First-principles data

Task: estimate the r2SCAN+U+rVV10 shifted to the HSE06 gap result for KTiSn2Cl8 (potassium titanium tin chloride) (P2/m).
Answer: long-wavelength index of refraction 1.97, electronic dielectric constant 3.87, real refractive index (589 nm) 2.05, optical birefringence (λ → ∞) 0.041, optical anisotropy Δn (589 nm) 0.065 and direct-transition absorption onset at α = 1 × 10⁴ cm⁻¹ 2.77 eV

Q: What does r2SCAN+U shifted to the HSE06 gap give for Ac3Al2VO9 (actinium aluminum vanadium oxide) (P-3m1)?
A: The long-wavelength index of refraction is 2.02, the electronic dielectric constant is 4.07, the real refractive index (589 nm) is 2.05, the optical birefringence (λ → ∞) is 0.009, the optical anisotropy Δn (589 nm) is 0.015 and the Abbe number (ν_d) is 43.

Task: estimate the r2SCAN+rVV10 shifted to the HSE06 gap result for K2Sc2SnS6 (potassium scandium tin sulfide) (C2/m).
Answer: long-wavelength index of refraction 2.31, electronic dielectric constant 5.32, real refractive index (589 nm) 2.49, optical birefringence (λ → ∞) 0.219, optical anisotropy Δn (589 nm) 0.345 and direct-transition absorption onset at α = 1 × 10⁴ cm⁻¹ 2.70 eV

Q: What does r2SCAN shifted to the HSE06 gap give for MgCdGe2O6 (C2/c)?
A: The long-wavelength index of refraction is 1.81, the electronic dielectric constant is 3.28, the real refractive index (589 nm) is 1.84, the optical birefringence (λ → ∞) is 0.031, the optical anisotropy Δn (589 nm) is 0.029 and the Abbe number (ν_d) is 39.